Calculated properties

We ran PET-OMat corrected by r2SCAN on SmTaO4 (P2/c) (temperature: 1200) and found that its difference between the largest and the smallest expansion along the cell's axes, from 300 K to 1200 K, in dynamics under a potential corrected by DFT is 9.7 10⁻⁶/K and its size of the mean linear thermal expansion from 300 to 1200 K is 9.8 10⁻⁶/K.